A neutral platinum vacancy defect (site 2 of 3) in Al2Zn3Pt3 in Pm (32-atom cell) was studied in AM05, where its near-Fermi-level density of states (DOS, window half-width ≈ 0.4 eV) equals 0.283 states/eV per atom. Within PBE, NbTiBa2O6 in Fm-3m is found to have a near-Fermi-level density of states (DOS, window half-width ≈ 0.4 eV) of 0.213 states/eV per atom. Within PBEsol, Zn substituting for In in AgInTe2 in R-3m (1 in 7) is found to have a near-Fermi-level density of states (DOS, window half-width ≈ 0.4 eV) of 0.482 states/eV per atom. Within RPBE, a neutral tin vacancy defect (next to 4 Sn) in Sn2GeSi in P3m1 (32-atom cell) is found to have a near-Fermi-level density of states (DOS, window half-width ≈ 0.4 eV) of 0.254 states/eV per atom. A substitutional arsenic impurity at the selenium site (site 5 of 5) in Pt4SSe7 in Pm (7.14% As) was studied in r2SCAN, where its near-Fermi-level density of states (DOS, window half-width ≈ 0.4 eV) equals 0.173 states/eV per atom. Within r2SCAN, a substitutional tantalum impurity at the tungsten site in WTiCN in P3m1 (25% Ta) is found to have a near-Fermi-level density of states (DOS, window half-width ≈ 0.4 eV) of 0.263 states/eV per atom, an electron spin polarization in an energy window around E_F of 38.43 %, a total magnetic moment per cell of 3.247 Bohr magnetons and a maximum spin magnetic moment on a single atom of 0.693 Bohr magnetons. W substituting for Ti (site 4 of 4) in Ti4Nb2C3N3 in Pm (25% W) was studied in PBEsol, where its near-Fermi-level density of states (DOS, window half-width ≈ 0.4 eV) equals 0.369 states/eV per atom. Within PBE+D3(BJ), a substitutional indium impurity at the thallium site in Zintl phase TlNa (25% In) is found to have a near-Fermi-level density of states (DOS, window half-width ≈ 0.4 eV) of 0.313 states/eV per atom. Within r2SCAN, neutral silicon on the platinum site (next to 6 Si and 4 Ti) in PtTiSi2 in Pm (32-atom cell) is found to have a near-Fermi-level density of states (DOS, window half-width ≈ 0.4 eV) of 0.531 states/eV per atom. Within r2SCAN, MoHfTi2C4 in P2/m is found to have a near-Fermi-level density of states (DOS, window half-width ≈ 0.4 eV) of 0.339 states/eV per atom. Within PW91, Ag substituting for Ir in Ir2Pd in I4/mmm (1 in 18) is found to have a near-Fermi-level density of states (DOS, window half-width ≈ 0.4 eV) of 1.270 states/eV per atom. Within r2SCAN, a substitutional phosphorus impurity at the oxygen site (site 3 of 3) in V3TiO8 in Cmmm (1 in 16) is found to have a near-Fermi-level density of states (DOS, window half-width ≈ 0.4 eV) of 0.201 states/eV per atom, an electron spin polarization in an energy window around E_F of 88.04 %, a total magnetic moment per cell of 5 Bohr magnetons and a maximum spin magnetic moment on a single atom of 1.049 Bohr magnetons. Ta6CN2 in P312 was studied in PBEsol, where its near-Fermi-level density of states (DOS, window half-width ≈ 0.4 eV) equals 0.308 states/eV per atom. A neutral O interstitial in SrHfCu2Sb4 in P4mm (32-atom cell) was studied in PBE, where its near-Fermi-level density of states (DOS, window half-width ≈ 0.4 eV) equals 0.354 states/eV per atom. Within PBE+D3(BJ), fcc Ca in Fm-3m is found to have a near-Fermi-level density of states (DOS, window half-width ≈ 0.4 eV) of 1.173 states/eV per atom. A neutral nickel vacancy defect in NiCoSi4 in Fddd (24-atom cell) was studied in PBE, where its near-Fermi-level density of states (DOS, window half-width ≈ 0.4 eV) equals 0.253 states/eV per atom.